Co2B (space group P63/mmc)
functional: r²SCAN
electronic DOS in a window of about ±0.2 eV centered on the Fermi energy: 0.385 states/eV per atom
DOS spin polarization near E_F: 5.05 %
shear modulus (VRH average): 116.8 GPa
polycrystalline Young's modulus (Hill): 301.2 GPa
stiffness matrix element C11: 344.0 GPa
stiffness matrix element C12: 160.0 GPa

Sn2In2Te5 (space group P-3m1)
functional: MVS
electronic DOS in a window of about ±0.2 eV centered on the Fermi energy: 0.116 states/eV per atom

SnSi7C2 (space group Imm2)
functional: GFN1-xTB (tight binding)
remark: doubtful: it relaxed to a cell whose proportions differ from the given one's by over 8%
electronic DOS in a window of about ±0.2 eV centered on the Fermi energy: 0.298 states/eV per atom

Ru3Co2Rh3 (space group Pmm2), at a pressure of 7.5 GPa
functional: r²SCAN
electronic DOS in a window of about ±0.2 eV centered on the Fermi energy: 1.024 states/eV per atom
DOS spin polarization near E_F: 4.97 %
largest atomic spin magnetic moment: 1.809 μ_B

Y2NiZn (space group P21/m), +1.6% [001] uniaxial strain
functional: HSE06
electronic DOS in a window of about ±0.2 eV centered on the Fermi energy: 0.683 states/eV per atom

Y6PdIn2 (space group P-62m)
functional: LAK
electronic DOS in a window of about ±0.2 eV centered on the Fermi energy: 1.341 states/eV per atom

Nb2Ga (space group I4/mmm)
functional: HISS
electronic DOS in a window of about ±0.2 eV centered on the Fermi energy: 0.637 states/eV per atom
⟨v_F⟩: 3.443 10⁵ m/s

Ba2SrGaO (space group P4/mmm)
functional: MS-PBEl
electronic DOS in a window of about ±0.2 eV centered on the Fermi energy: 0.724 states/eV per atom

Ta2GaSi (space group P63/mmc)
functional: SOGGA
electronic DOS in a window of about ±0.2 eV centered on the Fermi energy: 0.513 states/eV per atom

Ga2AlN2P (space group P3m1), at a pressure of 5 GPa
functional: r²SCAN+rVV10
electronic DOS in a window of about ±0.2 eV centered on the Fermi energy: 0.071 states/eV per atom

CdY (space group Pm-3m)
functional: LDA
electronic DOS in a window of about ±0.2 eV centered on the Fermi energy: 1.189 states/eV per atom
⟨v_F⟩: 2.912 10⁵ m/s

Pd2CuSn (space group P4/mmm)
functional: rev-vdW-DF2
electronic DOS in a window of about ±0.2 eV centered on the Fermi energy: 0.404 states/eV per atom
⟨v_F⟩: 6.633 10⁵ m/s
shear modulus (VRH average): 43.96 GPa
polycrystalline Young's modulus (Hill): 119.2 GPa
stiffness matrix element C11: 176.9 GPa
stiffness matrix element C12: 115.1 GPa

Sr2SnP2 (space group Immm)
functional: PBEsol
electronic DOS in a window of about ±0.2 eV centered on the Fermi energy: 0.332 states/eV per atom

TiPt2SSe5 (space group P3m1), biaxially strained by +3% in the (0001) plane, cell otherwise fixed
functional: v2-sregTM
remark: doubtful: the average over energy may be far from the value at the Fermi level itself, and can even change the other way
electronic DOS in a window of about ±0.2 eV centered on the Fermi energy: 0.186 states/eV per atom

Fe2Pt7 (space group P-31m)
functional: PBEsol+SOC
electronic DOS in a window of about ±0.2 eV centered on the Fermi energy: 0.960 states/eV per atom
largest atomic spin magnetic moment: 3.050 μ_B
max. abs. orbital moment on a single atom: 0.098 μ_B

TaTiMo5Pd (space group Immm)
functional: r²SCAN
electronic DOS in a window of about ±0.2 eV centered on the Fermi energy: 0.965 states/eV per atom

NbRu4Al (space group F-43m)
functional: HSE06
electronic DOS in a window of about ±0.2 eV centered on the Fermi energy: 0.832 states/eV per atom

Y2AlCo3 (space group R-3m)
functional: MS2
electronic DOS in a window of about ±0.2 eV centered on the Fermi energy: 0.682 states/eV per atom

AuCu (space group Pm-3m)
functional: r²SCAN+D3(BJ)
electronic DOS in a window of about ±0.2 eV centered on the Fermi energy: 0.291 states/eV per atom
⟨v_F⟩: 11.26 10⁵ m/s

YRh2GaSi (space group P4/nmm)
functional: PBEsol
electronic DOS in a window of about ±0.2 eV centered on the Fermi energy: 0.629 states/eV per atom
shear modulus (VRH average): 44.68 GPa
polycrystalline Young's modulus (Hill): 122.5 GPa
stiffness matrix element C11: 198.5 GPa
stiffness matrix element C12: 138.4 GPa
stiffness matrix element C13: 136.5 GPa

Sr3NiN2O (space group P4/mmm)
functional: SOGGA
remark: not the ground state
electronic DOS in a window of about ±0.2 eV centered on the Fermi energy: 0.245 states/eV per atom
DOS spin polarization near E_F: -8.56 %
largest atomic spin magnetic moment: 0.901 μ_B

ZrTaSi (space group I4/mmm)
functional: PBEsol
electronic DOS in a window of about ±0.2 eV centered on the Fermi energy: 0.480 states/eV per atom

MgLaCu2 (space group Fm-3m)
functional: PBEsol+U+SOC
electronic DOS in a window of about ±0.2 eV centered on the Fermi energy: 0.809 states/eV per atom

Ni3AgIn5 (space group I-4m2), on the lattice of Au3AgIn5
functional: WC
electronic DOS in a window of about ±0.2 eV centered on the Fermi energy: 0.623 states/eV per atom

Ba3Ag2P4 (space group C2/m)
functional: r²SCAN
remark: doubtful
electronic DOS in a window of about ±0.2 eV centered on the Fermi energy: 0.301 states/eV per atom

V7Cu (space group I4/mmm)
functional: LDA
electronic DOS in a window of about ±0.2 eV centered on the Fermi energy: 1.235 states/eV per atom

Au4Ni (space group I4/mmm)
functional: PBEsol
electronic DOS in a window of about ±0.2 eV centered on the Fermi energy: 0.504 states/eV per atom

CaLaSe2 (space group P4/mmm), -0.75% biaxial strain in the (001) plane
functional: HSE06
electronic DOS in a window of about ±0.2 eV centered on the Fermi energy: 0.252 states/eV per atom
⟨v_F⟩: 8.936 10⁵ m/s
strain energy per atom: 1.671 meV atom⁻¹
average of the two in-plane principal stresses (tension taken as positive): -1.337 GPa

Pd4AgCuAl2 (space group R-3m)
functional: PBEsol
electronic DOS in a window of about ±0.2 eV centered on the Fermi energy: 0.404 states/eV per atom

TiSn (space group P63/mmc)
functional: r²SCAN
electronic DOS in a window of about ±0.2 eV centered on the Fermi energy: 0.434 states/eV per atom

Ti4N5 (space group I4/m)
functional: N12
electronic DOS in a window of about ±0.2 eV centered on the Fermi energy: 0.251 states/eV per atom

Mo (space group Im-3m)
functional: LAK
electronic DOS in a window of about ±0.2 eV centered on the Fermi energy: 0.543 states/eV per atom
⟨v_F⟩: 8.118 10⁵ m/s